optB86b-vdW on r2SCAN geometries predicts that Al dissolved in divanadium nitride (P-31m) (rich limits set by the pure elements or spontaneous vacancies, ignoring other compounds) (remark: the same calculation in r2SCAN missed its lab check) has an activation energy for V-vacancy-mediated diffusion at equilibrium under V-rich conditions, referenced to the most stable site of 5.32 eV and an equilibrium activation energy for diffusion by the V vacancy mechanism, relative to its most stable site (N-rich limit) of 3.68 eV.